{"compound": "SnSe", "system": "free-standing 2D crystal", "method": "BLYP", "ionization energy [eV]": 3.83}
{"compound": "Al6PAs5", "space_group": "C2", "system": "(100) slab, 17.9 Å film", "method": "HISS", "ionization energy [eV]": 6.19}
{"compound": "Rb2NaP", "space_group": "P63/mmc", "system": "(10-10) slab, 4.6 Å film", "method": "DFT-r2SCAN", "ionization energy [eV]": 1.58}
{"compound": "ordered Rb0.5Na0.5PbAs", "space_group": "P3m1", "system": "(11-20) slab, 10.7 Å film", "method": "MS1", "ionization energy [eV]": 3.40}
{"compound": "SrHOI", "space_group": "P63mc", "system": "(11-20) slab, 6.3 Å film", "method": "DFT-HSE06", "ionization energy [eV]": 6.51}
{"compound": "ordered In0.75Ga0.25Te0.5Se0.5", "space_group": "Pm", "system": "free-standing 2D crystal, 2 layers", "method": "MVS", "remark": "doubtful", "ionization energy [eV]": 5.92}
{"compound": "TiSnS2Se2", "space_group": "Imm2", "system": "(110) surface, 15.3 Å film", "method": "DFT-HSE06", "remark": "doubtful: this k-mesh is coarse for a metal", "ionization energy [eV]": 6.40}
{"compound": "Sc2Ga3AlN6", "space_group": "C2/m", "system": "(100) slab, 9.1 Å film", "method": "DFT-HSE06", "ionization energy [eV]": 4.74}
{"compound": "FrPbSb", "space_group": "C2/m", "system": "(010) slab, 9.2 Å film", "method": "HISS", "ionization energy [eV]": 3.13}
{"compound": "InGaAs2", "space_group": "I-42d", "system": "(110) surface, 10.4 Å film", "method": "DFT-HSE06", "ionization energy [eV]": 5.30}
{"compound": "BaPbCl4", "space_group": "P4/mmm", "system": "(101) slab, 8.2 Å film", "method": "optB88-vdW", "ionization energy [eV]": 6.82}
{"compound": "ordered In0.6Al0.4Sb", "space_group": "I-4m2", "system": "(100) slab, 4.5 Å film", "method": "HSE12s", "ionization energy [eV]": 5.21}
{"compound": "CuAlSe2", "space_group": "P42/m", "system": "(101) slab, 16.7 Å film", "method": "DFT-PBEsol", "ionization energy [eV]": 5.69}
{"compound": "LiCN4H2O", "system": "sheet", "method": "vdW-DF3-opt2", "ionization energy [eV]": 6.11}
{"compound": "InGa2BAs4", "space_group": "Cm", "system": "(010) slab, 3.9 Å film", "method": "DFT-PBEsol", "ionization energy [eV]": 5.30}
{"compound": "ordered Hf0.5Ti0.5S2", "space_group": "C2/m", "system": "free-standing 2D crystal, 2 layers", "method": "HSE06+D3", "ionization energy [eV]": 6.62}
{"compound": "NaMg2InSe4", "space_group": "I-42m", "system": "(100) slab, 9.4 Å film", "method": "HISS", "ionization energy [eV]": 6.38}
{"compound": "Mg2Cd3S5", "space_group": "R-3m", "system": "(11-20) surface, 7.5 Å film", "method": "DFT-HSE06", "ionization energy [eV]": 5.75}
{"compound": "SrS2", "space_group": "C2/c", "system": "(010) surface, 11.2 Å film", "method": "DFT-HSE06", "ionization energy [eV]": 4.83}
{"compound": "Ga4AlN2P3", "space_group": "R3m", "system": "(11-20) slab, 3.6 Å film", "method": "r2SCAN+SOC", "ionization energy [eV]": 5.99}
{"compound": "Cs2In2As2O", "space_group": "C2/m", "system": "(010) slab, 4.3 Å film", "method": "DFT-PBEsol", "ionization energy [eV]": 2.64}
{"compound": "ordered Sn0.5Ge0.5S0.5Se0.5", "space_group": "P21/m", "system": "free-standing 2D crystal, 2 layers", "method": "r2SCAN+rVV10", "ionization energy [eV]": 4.95}
{"compound": "Zn3SSeTe", "space_group": "Imm2", "system": "(100) slab, 6.0 Å film", "method": "DFT-PBEsol", "ionization energy [eV]": 5.26}
{"compound": "SiAs", "system": "neutral Si vacancy defect (site 3 of 3) in a sheet, 36-atom cell", "method": "DFT (LDA)", "ionization energy [eV]": 5.15}
{"compound": "ordered PtS1.25Te0.75", "space_group": "Pm", "system": "free-standing 2D crystal, 1 layer", "method": "HSE06+D3(BJ)", "remark": "doubtful", "ionization energy [eV]": 5.31}
{"compound": "Mg2RuH6", "space_group": "Fm-3m", "system": "(111) slab, 3.8 Å film", "method": "TASK", "ionization energy [eV]": 5.23}
{"compound": "Be2CdSe3", "space_group": "Fdd2", "system": "(010) slab, 17.4 Å film", "method": "DFT-PBEsol", "ionization energy [eV]": 5.71}
{"compound": "KAuBr3", "space_group": "C2/m", "system": "(100) slab, 5.4 Å film", "method": "DFT-HSE06", "ionization energy [eV]": 6.05}
{"compound": "TlZnCl3", "space_group": "C2/m", "system": "(001) slab, 19.4 Å film", "method": "DFT-PBEsol", "ionization energy [eV]": 6.92}
{"compound": "LuCuZnAs2", "space_group": "P3m1", "system": "(11-20) slab, 8.1 Å film", "method": "WC", "ionization energy [eV]": 4.11}
{"compound": "LiLuSTe", "space_group": "P3m1", "system": "(11-20) slab, 10.2 Å film", "method": "DFT-r2SCAN", "ionization energy [eV]": 5.26}
{"compound": "ordered Hg0.5Zn0.5S0.75Te0.25", "space_group": "P3m1", "system": "(11-20) slab, 6.1 Å film", "method": "HISS", "ionization energy [eV]": 6.20}